DFT results

| Formula | System | Theory | Remark | Initial-state O 1s binding-energy shift (relative to its element's mean in the defect-free film) [eV] | Initial-state O 1s binding-energy shift (relative to the same atom without the defect) [eV] |
|---|---|---|---|---|---|
| low-density amorphous InGaZnO4 (5.24 g/cm³) | O atom (bonded to 2 In and 1 Ga; 3.78 Å from the defect) at an O vacancy (charge +2; the missing O was bonded to 1 In, 1 Ga and 1 Zn; nearest metals In at 1.8 Å, Zn at 2.1 Å, Ga at 2.5 Å, Zn at 2.8 Å and Zn at 3.1 Å) | r²SCAN | not checked against measurements; a learned potential made the glass; includes a lasting rearrangement of the glass; without the cell's charged background, about 0.2 eV higher per unit of positive charge; with the core hole its sign may differ | 0.20 | -0.26 |